Crystal  Case  Method  Remark  Isotropic ⁶⁹Ga hyperfine coupling a [MHz]  Axial ⁶⁹Ga hyperfine coupling b (A∥ = a + 2b) [MHz]
β-Ga2O3  H_i-V_Ga, charge -1, spin 1/2, on the Ga site with 4 O at a mean 1.84 Å, about Cs symmetry, nucleus: Ga with 4 O at 1.83 to 1.87 Å, 3.24 Å from the atom with the most spin, mean of 2 alike  r2SCAN on HSE06 geometries  the isotropic part lacks core polarization; in a test radical the isotropic part was over 25% off the all-electron value  -3.54  0.41
wurtzite GaN  Na_Ga, charge -1, spin 1/2, about Cs symmetry, nucleus: Ga with 4 N at 1.93 to 1.94 Å, 1.94 Å from the atom with the most spin, mean of 2 alike  DD-PBE0 on HSE06 geometries  the isotropic part lacks core polarization  -94.1  0.94